cristobalite-like GeSe2 (I-42d), interstitial Cl by HSE06 -> nearest-neighbour distance dNN of Cl (neighbour: Ge), charge +1 2.22 Å, nearest-neighbour distance dNN of Cl (neighbour: Ge), charge -1 2.33 Å
Ge4Se3S (P-1), chlorine interstitial (Cl_i), atomically ordered alloy by DD-RSH-CAM -> nearest-neighbour distance dNN of Cl (neighbour: Ge), charge +1 2.13 Å, nearest-neighbour distance dNN of Cl (neighbour: Ge), charge -1 2.25 Å